- luzonite-type GaIn3As4 (space group P-43m, cubic): LDA bulk modulus K 62 GPa
- Mg3GeO4 (space group Cmmm, orthorhombic): PBE+D3(BJ) bulk modulus K 140 GPa
- barium ferroniobate (Ba2FeNbO6) (space group P4/mmm, tetragonal): SevenNet-l3i5 (machine-learned potential) bulk modulus K 140 GPa
- Cd2BaP2 (space group P-3m1, trigonal): r2SCAN bulk modulus K 56 GPa
- SnCdO2 (space group I4mm, tetragonal): PBE+D3(BJ) bulk modulus K 80 GPa
- Au2BrI (space group Amm2): PBE+D3(BJ) bulk modulus K 24 GPa
- ZnCdSSe (space group R3m, rhombohedral): PBE bulk modulus K 55 GPa
- AlGaAsSb (space group P3m1, trigonal): LDA bulk modulus K 64 GPa